Computed values

Formula & Case & Method & Remark & O K-edge XANES peak height (absolute cross section, peak 1 of 4) [Mb] & O K-edge XAS peak cross-section (peak 2 of 4) [Mb] & σ$_{abs}$ at the 3rd of 4 O K-edge peaks [Mb] & Cross section at the 4th of 4 maxima in the O K-edge XANES [Mb] \\
\hline
amorphous InGaZnO4 & O atom (neighbours In at 2.07 Å (which has 5 O), In at 2.11 Å (5 O), In at 2.18 Å (6 O)), defect-free, quenched sample 2, 1 eV broadening, energy scale calibrated to ZnO's measured peak & r2SCAN with a full core hole & not checked against measurements; a learned potential made the glass & 1.20 & 0.59 & 0.65 & 0.53 \\